Simulation summary

DFT-PBE gives NiPdLa4O8 (C2/m) (remark: not the ground state) a shortest Ni–X distance (X in the first shell) of 1.965 Å and a maximum first-shell Ni–neighbour separation r_max of 2.183 Å.
DFT (LDA) gives NiPd2CoGe4 (Pm) a shortest Ni–X distance (X in the first shell) of 2.393 Å and a maximum first-shell Ni–neighbour separation r_max of 2.887 Å.
DFT-PBE predicts that Bi2Ni (C2/m) has a shortest Ni–X distance (X in the first shell) of 2.628 Å and a maximum first-shell Ni–neighbour separation r_max of 2.927 Å.
DFT-PBE predicts that Ni3PdGe4 (Pm) has a shortest Ni–X distance (X in the first shell) of 2.332 Å and a maximum first-shell Ni–neighbour separation r_max of 2.893 Å.
DFT-PBE predicts that In2Ni3Sb2 (C2/m) has a shortest Ni–X distance (X in the first shell) of 2.623 Å and a maximum first-shell Ni–neighbour separation r_max of 2.770 Å.
DFT-PBEsol gives Mg4Ni3 (C2/m) a shortest Ni–X distance (X in the first shell) of 2.313 Å and a maximum first-shell Ni–neighbour separation r_max of 2.710 Å.
DFT-PBE gives PtNi3 (C2/m) a shortest Ni–X distance (X in the first shell) of 2.528 Å and a maximum first-shell Ni–neighbour separation r_max of 2.639 Å.
DFT-PBEsol gives Ni3RuGe4 (Pm) a shortest Ni–X distance (X in the first shell) of 2.326 Å and a maximum first-shell Ni–neighbour separation r_max of 2.885 Å.